Calculated properties

formula, symmetry, method, result
Ga3 Pt5(4 1 1) surface, Pmma, DFT (r2SCAN), workfunction 5.07 eV
Ba4 Ca1 O4, I4/m, DFT (r2SCAN), density ρ 5.31 g/cm^3; energy relative to competing phases 159 meV/atom; cohesive energy (E_coh) 4.80 eV atom⁻¹; density of states at the Fermi level 0.34 per eV per atom